{"compound": "1T-niobium(IV) selenide", "system": "at 8 GPa", "method": "GFN1-xTB (tight binding)", "D(E) averaged from about 0.2 eV below to about 0.2 eV above EF [states/eV per atom]": 1.072, "Fermi-surface average of vF [10⁵ m/s]": 2.597}